Computed values

- Al substituting for Ir at the asymmetric 52.2° grain boundary (3 -4 0)/(2 -11 10) (Σ75) in CsCl-type IrAl, lowest arrangement found, 2.98 antisite atoms per nm²: LAK + Landauer transport (remark: the same calculation in r2SCAN missed its lab check on pure metals' clean boundaries; a lower structure may exist; may not be converged) specific resistance 11.8 fΩ m², mean electron reflection probability 76.9 %, Landauer conductance per area 0.06502 ×10¹⁵ S/m²
- gas-phase reaction CrO2Cl2 + NH3 → CrO2Cl(NH2) + HCl: transition-state theory on CCSD(T)//PBE0-D3(BJ) (remark: not checked against measurements; the program warned about an electronic state; the barrier from the reactants' complex may be much higher) log10 of the rate per molecule in s⁻¹ under 100 Pa of the co-reactant (200 °C) -5.4, log10 of the rate per molecule in s⁻¹ under 100 Pa of the co-reactant (300 °C) -4.0, log10 of the rate per molecule in s⁻¹ under 100 Pa of the co-reactant (400 °C) -3.0
- bare C54-TiSi2(001), C atom (bonded to 2 H, C and S) of intact adsorbed BuSH, coverage 0.64 per nm²: r2SCAN ΔSCF on r2SCAN+rVV10 geometries (remark: its lab check passed, but had no case like this; the thin slab distorts; the surface is metastable, as it has a lower form) core-level C 1s binding energy (from the Fermi level, calibrated to one measured line) 285.75 eV
- bare TiN(100), tricarbonyl(2,3-dimethylbutadiene)ruthenium adsorbed on a full inhibitor layer of butanal (bound by butanal → C4H7O* + ½ H2; 5.6 per nm²), less one molecule per cell,, 1.78 nm² cell: transition-state theory on optB88-vdW//r2SCAN+rVV10 (remark: not checked against measurements; its electronic state is in doubt; with estimated vibrations) log10 of the rate constant of molecular desorption in s⁻¹ (150 °C) 10.2, log10 of the rate constant of molecular desorption in s⁻¹ (250 °C) 11.8, log10 of the rate constant of molecular desorption in s⁻¹ (350 °C) 12.8
- gaseous Ni(PF3)4⁺, doublet, cation of: tetrakis(trifluorophosphine)nickel: ωB97X-D3(BJ) zero-point energy 1.170 eV
- amorphous InGaZnO<sub>4</sub> cooled from the melt at 3 K/ps, Zn atom (bonded to 4 O; 3.99 Å from the defect) at an O vacancy (charge +2; the missing O was bonded to 2 In and 2 Ga; nearest metals Ga at 2.0 Å, Ga at 2.3 Å, In at 2.5 Å, In at 2.5 Å and Ga at 3.0 Å): DFT (r2SCAN) (remark: not checked against measurements; a learned potential made the glass; without the cell's charged background, about 0.2 eV higher per unit of positive charge; with the core hole its sign may differ) initial-state Zn 1s binding-energy shift (relative to its element's mean in the defect-free film) 0.15 eV, initial-state Zn 1s binding-energy shift (relative to the same atom without the defect) 0.27 eV
- aqueous reaction with reactants HF and Si(OH)(NH<sub>2</sub>)<sub>3</sub> and products NH<sub>3</sub> and SiF(OH)(NH<sub>2</sub>)<sub>2</sub>, 1 M undissociated species in pure water, implicit solvent only: r2SCAN-D4/SMD//B3LYP-D4 (remark: checked against only a few measurements; the continuum hydrates HF too weakly) Gibbs energy of reaction at 25 °C -97.8 kJ/mol
- a-In–Ga–Zn–O with cation ratio In:Ga:Zn = 5:1:6, O atom (bonded to 2 In and 2 Zn at 1.95 to 2.24 Å), quenched sample no. 2, free of defects: HSE06 on r2SCAN geometries (remark: such values missed their lab check; a learned potential made the glass) quadrupole coupling C_Q of ¹⁷O -2.59 MHz
- amorphous TiN with one Ti atom replaced by Au, average over sites: DFT (r2SCAN) (remark: not checked against measurements; a learned potential made the glass; some hops differ from the host atom's; some hops don't start from their lowest state; sites were chosen for an easy hop of the host's atom) binding energy to a neighbouring Ti vacancy (positive if they attract) -0.24 eV
- polar tetragonal (P4mm) BaTiO<sub>3</sub>(001) slab between the (001) faces of two short-circuited chromium electrodes, 17 cation planes thick, ending in BaO, bcc Cr strained to fit the film, abrupt single-domain model, polarity named as it started, planes counted from the interface that the polarization points away from: r2SCAN+rVV10 (remark: not checked against measurements; the film lost most of its polarization as it relaxed) mean cation Bader charge in cation plane 1 1.44 e, mean cation Bader charge in cation plane 2 2.19 e, mean cation Bader charge in cation plane 3 1.56 e, mean cation Bader charge in cation plane 4 2.24 e, mean cation Bader charge in cation plane 5 1.56 e, mean cation Bader charge in cation plane 6 2.26 e
- gas-phase dissociation NbO(OMe)3⁻ → Nb(OMe)3⁻ + O: ωB97M-V//ωB97X-D3(BJ) (remark: not checked against measurements) dissociation energy at 0 K 7.57 eV
- amorphous In-Ga-Zn oxide (In:Ga:Zn = 3:1:2), In atom (bonded to 4 O; 3.01 Å from the defect) at an O vacancy holding one H (charge -1; as H on metal; the missing O was bonded to 3 In; nearest metals In at 1.5 Å, In at 2.2 Å, Ga at 2.5 Å, In at 2.7 Å and In at 3.5 Å): DFT (r2SCAN) (remark: such values missed their lab check, which had only other elements; a learned potential made the glass; it may ionize in a larger cell; metals trap two of the electrons, and in HSE06 such forms are almost never as stable as charge +1; includes a lasting rearrangement of the glass) quadrupole coupling C_Q of ¹¹⁵In 242 MHz, field-gradient asymmetry η 0.16
- pristine W(110), O atom (bonded to Ru) of intact adsorbed RuO4, 0.88 nm⁻² coverage: r2SCAN+rVV10 (remark: partly dissociated, with a bond stretched by over 18%; at best metastable, as a reacted form is lower) bond length O-Ru 1.64 Å, height above the adsorbate-free surface's top heavy atom 4.4 Å
- InP(100)-(2×2), ending in P dimers with one H each, etch step *PH + HI(g) → I (on 1 P) + *PH-H (HI splitting its H-I bond), 1.39 nm² cell: HSE06-D3(BJ)//r2SCAN+rVV10 (remark: not checked against measurements; other bonds change too) energy of the same dissociation (from the separated reactants to its lowest product found, which may be bonded otherwise than in the equation) -1.42 eV
- Pca2_1 HfO<sub>2</sub> (001) slab in vacuum (6 cation layers), polar axis ∥ c, per 1×2 cell of 52 Å²: 2 OH⁻ on the positive face, 2 H⁺ on the negative face, 1 Be-for-Hf substitutions, 1 O vacancy, with Be in the surface cation layer at the positive end of the polarization: r2SCAN+rVV10 (remark: not checked against measurements; includes a lasting rearrangement of the host) mean effective coordination number of Be 3.0, mean bond length of Be 1.574 Å, mean Bader charge of Be 1.73 e, shortest distance from Be to O vacancy 2.53 Å, mean change in the bond vectors far from the dopants 0.01 Å
- CH<sub>2</sub>CHCHCCH<sub>2</sub> adsorbate on a Ni/Si-terminated NiSi(010) slab (bulk axes b < a < c): rev-vdW-DF2 (remark: this method missed its lab check) adsorption energy (negative if bound) -3.38 eV, formation energy (against CH4(g) and H2(g)) 3.80 eV
- non-crystalline In-Zn oxide of metal composition In:Zn = 1:3, O atom (bonded to 4 Zn; 3.29 Å from the defect) at an O vacancy holding two H (charge +2; as one H on metal and a hydroxyl; the missing O was bonded to 1 In and 3 Zn; nearest metals Zn at 1.9 Å, Zn at 1.9 Å, In at 2.4 Å, Zn at 2.5 Å and Zn at 3.0 Å): DFT (r2SCAN) (remark: not checked against measurements; a learned potential made the glass; without the cell's charged background, about 0.2 eV higher per unit of positive charge; with the core hole its sign may differ) initial-state O 1s binding-energy shift (relative to its element's mean in the defect-free film) 0.38 eV, initial-state O 1s binding-energy shift (relative to the same atom without the defect) 0.11 eV
- polar orthorhombic HfO<sub>2</sub> (space group Pca2₁), (001) film under +2% biaxial strain, lowest of the unconstrained polarization-reversal paths found, 32 f.u. reversed: r2SCAN+rVV10 (remark: not checked against measurements; the path passes a structure below both polar states; its saddle is one of uniform reversal) switching barrier 30.8 meV per formula unit
- H/Si(001)-(2×1), H-covered everywhere but the reaction site, reaction H2Se(g) → SeH* + H* (dissociative adsorption) at the two atoms of one dimer (bare Si and bare Si), surface supercell of 2.36 nm²: HSE06-D3(BJ)//r2SCAN+rVV10 with a CCSD(T) cluster correction (remark: not checked against measurements) adsorption energy before reaction (negative if bound) -0.74 eV, reaction energy (from the separated reactants to the product) -2.88 eV
- reaction MoF6(g) + 7 SiH3Cl(g) → MoSi2(s) + 3/2 SiF4(g) + 7/2 SiCl2(g) + 21/2 H2(g): RPBE//rev-vdW-DF2 (remark: this method missed its lab check, putting depositions too far uphill) electronic reaction energy -2.72 eV, reaction free energy with each gas at 1 bar (200 °C) -7.23 eV, reaction free energy with each gas at 1 bar (300 °C) -8.07 eV, reaction free energy with each gas at 1 bar (400 °C) -8.92 eV
- amorphous Si3N4 with 4.3 NH2 and 4.3 NH per nm², reaction N-[C3H7Cl2Si]* + HfCl4 → N-HfCl3* + [C3H7Cl2Si]Cl at a full inhibitor layer of trichloro(propyl)silane (bound by Si(nPr)Cl3 + H* → SiC3H7Cl2* + HCl; 2.6 per nm²), 1.16 nm² cell, gas at 10 Pa: transition-state theory on HSE06-D3(BJ)//r2SCAN+rVV10 (remark: not checked against measurements; a higher saddle may lie on the way; its edge-sharing tetrahedra may be unusually reactive; one patch of a glass that a learned potential made; the slab has a lower form; with estimated vibrations) log10 of the net rate per site in s⁻¹, ignoring competing reactions (150 °C) -27.3, log10 of the net rate per site in s⁻¹, ignoring competing reactions (250 °C) -22.5, log10 of the net rate per site in s⁻¹, ignoring competing reactions (350 °C) -19.1
- isolated neutral Tc–In atom pair, energies in the center-of-mass system, collision at zero impact parameter, lowest state found: scalar-relativistic CCSD(T) (remark: not checked against measurements) distance of closest approach (at 1 eV) 2.089 Å, distance of closest approach (at 3 eV) 1.961 Å, distance of closest approach (at 10 eV) 1.748 Å, distance of closest approach (at 30 eV) 1.498 Å, distance of closest approach (at 100 eV) 1.200 Å, distance of closest approach (at 300 eV) 0.940 Å
- Si<sub>32</sub>C<sub>16</sub>O<sub>48</sub>H<sub>32</sub> supercell representing OSG (SiCOH) with one CH<sub>2</sub> bridge per three oxygen bridges, one HCl molecule, static geometry at the minimum-energy site of one simulation cell, centre 2.56 Å from the closest atom of the guest-free glass, closest contact H···O = 1.74 Å: r2SCAN+rVV10 (remark: the glass is a bond-switching model) harmonic wavenumber of the guest with the glass held still (highest mode) 2480 cm-1, harmonic wavenumber of the guest with the glass held still (2nd highest mode) 600 cm-1, harmonic wavenumber of the guest with the glass held still (3rd highest mode) 480 cm-1, harmonic wavenumber of the guest with the glass held still (4th highest mode) 130 cm-1, harmonic wavenumber of the guest with the glass held still (5th highest mode) 60 cm-1, harmonic wavenumber of the guest with the glass held still (6th highest mode) 30 cm-1
- ZrCl adsorbed on Si-terminated ZrSi2(021) (axes c < a < b): rev-vdW-DF2 net Bader charge on the adsorbate 0.79 e, work function change on adsorption (one adsorbate per 0.92 nm²) 0.38 eV, highest harmonic wavenumber of the adsorbate 375 cm-1